First-principles data

monoclinic C10H12N2 (P2_1/c), at p = 0.5 GPa; r²SCAN+D3(BJ); electron effective mass m* 1.37 mₑ
monoclinic C22H18B2 (P2_1/c), at p = 2 GPa; HSE06+D3; electron effective mass m* 1.57 mₑ
orthorhombic Se (C222_1), uniaxial ε_[010] = -3%, ε_⊥ = 0; HSE06+D3(BJ); electron effective mass m* 0.62 mₑ
HfZr2S3Se3 (R3), -0.5% uniaxial strain along [11-20]; r²SCAN+D3(BJ) (remark: doubtful); electron effective mass m* 0.59 mₑ
rhombohedral La2Te2S (R-3m), biaxially strained by +3% in the (0001) plane; r²SCAN+D4; electron effective mass m* 0.78 mₑ
MgSnCl6 (R-3); TASK; electron effective mass m* 1.39 mₑ
rh-In2O3; PBEsol; electron effective mass m* 0.15 mₑ [experiment: In2O3 (Ia-3): electron mass = 0.3 m_e (crystalline)]
rhombohedral Al2AsSb (R3m); LAK (remark: doubtful); electron effective mass m* 0.21 mₑ
orthorhombic Li12As2BiP (Imm2); PBEsol+D3(BJ) (remark: doubtful: the gap is so narrow that the bands may be inverted); electron effective mass m* 0.28 mₑ
rhombohedral Ge5Si2 (R3m); r2SCAN (remark: doubtful); electron effective mass m* 0.24 mₑ
monoclinic Rb2TeBr2Cl2I2 (C2/m), -3% [010] uniaxial strain; r2SCAN (remark: doubtful); electron effective mass m* 0.51 mₑ
trigonal BaBiPO6 (P312); mTASK; electron effective mass m* 0.66 mₑ
monoclinic LiSeAsS (Cm), biaxially strained by -0.5% in the (100) plane; PBEsol; electron effective mass m* 0.09 mₑ
rhombohedral AgLi2InF6 (R3); r2SCAN; electron effective mass m* 0.56 mₑ
tetragonal CaGeAs2 (I-42d); r2SCAN; electron effective mass m* 0.44 mₑ
tetragonal Ba2Ca2AsBiS (I4mm), in the Ba2Ca2SbBiS lattice; PBEsol; electron effective mass m* 0.19 mₑ
InAl7As8 (Pmm2); PBEsol (remark: doubtful); electron effective mass m* 0.35 mₑ
rhombohedral SrNiSb2O6 (R3), in the SrPdSb2O6 lattice; PBEsol; electron effective mass m* 1.97 mₑ
orthorhombic ThSF2 (Pmmn); SCAN (remark: doubtful); electron effective mass m* 2.40 mₑ
trigonal Mg5HgS4Se2 (P3m1), biaxially strained by -1.5% in the (11-20) plane; r2SCAN; electron effective mass m* 0.26 mₑ
Ag2Mo2O7 (P-1), -2% biaxial strain in the (100) plane; HSE06; electron effective mass m* 3.17 mₑ
MgAgAlSe3 (Cc); PBEsol (remark: doubtful: it relaxed to a cell whose proportions differ from the given one's by over 8%); electron effective mass m* 0.14 mₑ
monoclinic C10H8I2N2Pt (C2/c), at p = 6 GPa; r²SCAN+D3(BJ) (remark: doubtful); electron effective mass m* 2.48 mₑ
hexagonal RbIrS2 (P6_3/mmc); HSE06; electron effective mass m* 0.37 mₑ
ZnIn3AsTe4 (P1); AK13; electron effective mass m* 0.20 mₑ
C6H4BrNO3 (P21/c), at 3 GPa; r²SCAN+D3(BJ); electron effective mass m* 1.45 mₑ
triclinic Cs2AlGaC4O12 (P-1); HSE06; electron effective mass m* 1.23 mₑ
triclinic C16H12N2O8PtS4 (P-1); HSE06+D3(BJ) (remark: doubtful: the cell isn't fully relaxed); electron effective mass m* 1.45 mₑ
monoclinic C2H8N2 (P2_1/c), at p = 4 GPa; rVV10; electron effective mass m* 0.58 mₑ
trigonal Hf2SnS4Se2 (P3m1), at p = 2 GPa; OFR2; electron effective mass m* 0.48 mₑ
rhombohedral ScHI2 (R3m); HSE06+D3(BJ); electron effective mass m* 1.02 mₑ
hexagonal Y2O3 (P-3m1), -2.4% [1-100] uniaxial strain; r2SCAN; electron effective mass m* 0.80 mₑ